DFT results

| Formula | System | Method | Remark | Principal ¹⁰¹Ru hyperfine value (smallest in size) [MHz] | Principal ¹⁰¹Ru hyperfine value (middle in size) [MHz] | Principal ¹⁰¹Ru hyperfine value (largest in size) [MHz] | Core-polarization part of the isotropic ¹⁰¹Ru hyperfine coupling [MHz] |
|---|---|---|---|---|---|---|---|
| monoclinic HfO2 | Ru dopant on a Hf site, charge 0, spin 1, about C1 symmetry, nucleus: Ru with 6 O at 1.92 to 2.19 Å, part of the defect and with the most spin | HSE06 | transition-metal guests' couplings missed their lab check; the orbital term is left out, and may be large | 39.7 | 67.3 | 113 | 21.9 |